Calculated properties

[RPBE] B diffusion along the (21-31) twin boundary in hcp Ru (remark: the same calculation in r2SCAN missed its lab check): energy of B in the substitutional position above its ground-state configuration there = 1.27 eV, energy difference between interstitial B and the most stable state of B there = 0.00 eV
[HSE06 hybrid DFT] SiO₂ on the {0001} faces of 4H-SiC (structural model 4), added F atom (bonded to 1 Si at 1.61 Å; 0.3 Å into the amorphous SiO2 from the interface at the Si face (0001) of 4H-SiC) at a regular C-C bond with added 2 F (charge +1; spin moment 1 μB; 0.1 Å into the 4H-SiC from the interface at the Si face (0001) of 4H-SiC) in a stack (remark: one small model of the interface; the passivant doesn't stay bonded at the defect; a bond of the stack has broken; the named bond stays whole, and another breaks): F IAO charge (ground state) = -0.50 e
[r²SCAN+rVV10//rev-vdW-DF2] (CH₃)₃CNH₂ on Ir(111) with 7.8 preadsorbed CO per nm², lateral cell area: 1.03 nm² (remark: the same calculation in rev-vdW-DF2 missed its lab check on clean surfaces; the layer rearranges into a higher form than its reference, and a lower one may exist): ΔE_ads (negative for stable adsorption) = -1.17 eV, ΔΔE_ads vs. clean surface (positive = weaker binding) = 0.66 eV
[PBEsol at r²SCAN's lattice] cassiterite (SnO₂), Zn-N pair (Zn_Sn–N_O), charge +3, C1 symmetry, local vibrational mode: the 2nd highest of 3, an asymmetric O-N-O stretch (remark: its lab check passed, but had no case like this): harmonic vibrational frequency = 1156 cm^-1
[r2SCAN meta-GGA] amorphous In-Zn oxide (In:Zn = 1:1), In atom (bonded to 5 O; 3.98 Å from the defect) at an O vacancy (charge 0; the missing O was bonded to 1 In and 3 Zn; nearest metals In at 1.9 Å, Zn at 2.0 Å, Zn at 2.3 Å, Zn at 2.4 Å and In at 2.9 Å) (remark: such values missed their lab check, which had only other elements; a learned potential made the glass; it may ionize in a larger cell; the sign means little, as η is near 1): ¹¹⁵In NMR quadrupolar coupling parameter C_Q = -135 MHz, ηQ = 0.95
[r2SCAN meta-GGA] Zn-doped SiGe (F-43m, 6.25% of Ge sites substituted, 1.5×10²¹ cm⁻³), ordered alloy, neutral dopants in a periodic supercell, undoped r2SCAN lattice parameters, without SOC (remark: not checked against measurements): energy shift upon doping of the lowest component of the split valence band maximum = -0.840 eV, spectral weight of the lowest VBM-derived level = 12 %, dopant-induced energy shift of the second-lowest-lying state split from the valence-band edge = 0.378 eV, share of the valence-band-edge spectral weight in the second-lowest split level = 86 %
[HSE06 hybrid DFT] diamond-cubic Ge (No. 227), S substitutional, lowest-energy structure taken separately for each charge: (+2/+1) charge transition level above the VBM at -1.5% hydrostatic volume change = 0.238 eV, (+2/+1) charge transition level above the VBM at +1.5% hydrostatic volume change = 0.221 eV, charge transition level ε(+2/+1) relative to the VBM at -2% biaxial strain in the (001) plane, most favorable defect orientation = 0.131 eV, charge transition level ε(+2/+1) relative to the VBM at +2% biaxial strain in the (001) plane, most favorable defect orientation = 0.027 eV, defect level E(+2/+1) − Ev in the most stable orientation, uniaxially stressed along [110] to -1% strain = 0.159 eV, defect level E(+2/+1) − Ev in the most stable orientation, uniaxially stressed along [110] to +1% strain = 0.175 eV
[HSE06-D3//r²SCAN+rVV10] HBr/hydroxylated m-ZrO₂(001), bridging OH density 7.5 nm⁻², adsorbed without dissociation, 0.93/nm² (remark: not checked against measurements; at best metastable, as a reacted form is lower in r2SCAN+rVV10): binding energy to the surface (negative if bound) = -0.45 eV
[optB88-vdW on rev-vdW-DF2 geometries] clean nickel (111) surface, ordered monolayer of the alcohol C10H5F17O (R-OH → RO* + ½ H2, R = 1H,1H,2H,2H-perfluorodecyl), molecular coverage 3.21 nm⁻², 1 per periodic cell (remark: not checked against measurements; noisy by about 0.05 eV): work function of the bare surface = 5.38 eV
[HISS] zinc-blende GaAs (F-43m), Be on Ga's site next to a vacancy of Ga, net spin 2 μB at charge -2 and 1 μB at charge -3 (remark: the pair isn't bound at some charges; such barriers missed their lab check, and real ones can be far lower): electron capture barrier from Marcus theory (initial charge state -2) = 0.26 eV, hole capture barrier from Marcus theory (initial charge state -3) = 0.30 eV
[r²SCAN on HSE06 geometries] alpha-Al₂O₃ (No. 167), La-Ge pair (La_Al–Ge_Al), charge +2, spin 1/2, about C1 symmetry, nucleus: O with 4 Al at 1.86 to 1.98 Å, 2.57 Å from the atom with the most spin (remark: in a test radical the isotropic part was over 25% off the all-electron value): isotropic part of the ¹⁷O hyperfine tensor = -5.37 MHz, ¹⁷O anisotropic HFCC A_aniso (A∥ = A_iso + 2A_aniso) = -6.69 MHz
[ωB97M-V//ωB97X-D3(BJ)] the gas-phase ion-pair formation e⁻ + ScH(iPr)2 → Sc(iPr)2⁺ (rearranged) + H⁻ + e⁻ (remark: not checked against measurements): reaction threshold energy from thermochemistry at 0 K = 7.29 eV
[HSE06 hybrid DFT] ferroelectric LiNbO3 (R3c), In on Nb's site (remark: this charge state isn't settled): In–O nearest-neighbour bond length for charge 0 = 2.06 Å, In displacement from the ideal lattice site, charge state 0 = 0.10 Å
[r²SCAN+rVV10//rev-vdW-DF2] SiH₃ on Si-terminated CoSi₂(111) with 9.0 Cl atoms per nm² preadsorbed, lateral cell area: 1.12 nm² (remark: the same calculation in rev-vdW-DF2 missed its lab check on clean surfaces; the layer rearranges into a higher form than its reference, and a lower one may exist; may include a further rebuilding of the surface): formation energy referenced to gas-phase SiH₄ and H₂ = 0.11 eV, ΔΔE_ads vs. clean surface (positive = weaker binding) = 1.12 eV
[LAK on r²SCAN+rVV10 geometries] Re_Hf-doped HfS₂ (P-3m1) at 11.1% site fraction, 1.7×10²¹ Re/cm³, neutral dopants periodically arranged in the layered bulk, cell fixed to the undoped r2SCAN+rVV10 one, spin-orbit interaction omitted (remark: not checked against measurements; one dopant per cell can't show mixed charge states): free carriers per dopant in the host bands = 0.00
[HSE06 hybrid DFT] cubic CdS (No. 216), vanadium replacing Cd (remark: less sure for a partly filled d or f shell; this method missed its lab check): trap level Et − Ev (0/+) = 1.77 eV, trap depth Ec − Et (0/+) = 0.33 eV